First-principles data

We ran DFT-r2SCAN on vanadium at the Si position paired with interstitial C in 4H-SiC (space group P63mc, #186) (4H polytype, charge -1, C3v symmetry, atom: the defect's C, with 1 C and 1 V as neighbours) and found that its highest local vibrational mode (LVM) frequency with only this atom allowed to move is 1362 1/cm, its second-highest vibrational wavenumber from the single-atom partial Hessian (all other atoms frozen) is 448 1/cm and its lowest principal Einstein frequency of the atom with the rest of the lattice held fixed is 445 1/cm.

We ran PBEsol at r²SCAN's lattice on interstitial Si in diamond cubic Si (space group Fd-3m) (charge +2, Td symmetry, atom: the defect's Si, with 10 Si as neighbours) and found that its highest single-atom vibrational wavenumber in a 64-site cell with one k-point and all other atoms frozen is 241 1/cm.

When interstitial Si in β-Si3N4 (space group P63/m) (charge +2, C1 symmetry, atom: the defect's Si, with 4 N as neighbours) is calculated with DFT-r2SCAN, the highest local vibrational mode (LVM) frequency with only this atom allowed to move is 312 1/cm, the second-highest vibrational wavenumber from the single-atom partial Hessian (all other atoms frozen) is 263 1/cm and the lowest principal Einstein frequency of the atom with the rest of the lattice held fixed is 141 1/cm.

When Ge on Zr's site next to N on O's site in monoclinic ZrO2 (space group P21/c) (charge +3, at a 3-fold site of O, C1 symmetry, atom: the defect's N, with 2 O, 1 Ge and 1 Zr as neighbours) is calculated with DFT-r2SCAN, the highest local vibrational mode (LVM) frequency with only this atom allowed to move is 827 1/cm, the second-highest vibrational wavenumber from the single-atom partial Hessian (all other atoms frozen) is 654 1/cm and the lowest principal Einstein frequency of the atom with the rest of the lattice held fixed is 578 1/cm.

When C on O's site next to C on Si's site in α-quartz SiO2 (space group P3221) (charge +2, C1 symmetry, atom: one of the defect's two C, with 2 O and 1 C as neighbours) is calculated with DFT-r2SCAN, the highest local vibrational mode (LVM) frequency with only this atom allowed to move is 1352 1/cm, the second-highest vibrational wavenumber from the single-atom partial Hessian (all other atoms frozen) is 1165 1/cm and the lowest principal Einstein frequency of the atom with the rest of the lattice held fixed is 695 1/cm.

We ran DFT-r2SCAN on the C(O)-Ta(Hf) associate in monoclinic HfO2 (charge +3, at a 3-fold site of O, C1 symmetry, atom: the defect's C, with 2 O, 1 Ta and 2 Hf as neighbours) (remark: the structure may be metastable in r2SCAN) and found that its highest local vibrational mode (LVM) frequency with only this atom allowed to move is 883 1/cm, its second-highest vibrational wavenumber from the single-atom partial Hessian (all other atoms frozen) is 672 1/cm and its lowest principal Einstein frequency of the atom with the rest of the lattice held fixed is 429 1/cm.

We ran DFT-r2SCAN on the C(O)-C(O) associate in alpha-Al2O3 (space group R-3c, #167) (charge -2, C1 symmetry, atom: the defect's C with the shorter distance to its nearest Al, with 4 Al and 1 C as neighbours) and found that its highest local vibrational mode (LVM) frequency with only this atom allowed to move is 888 1/cm, its second-highest vibrational wavenumber from the single-atom partial Hessian (all other atoms frozen) is 774 1/cm and its lowest principal Einstein frequency of the atom with the rest of the lattice held fixed is 467 1/cm.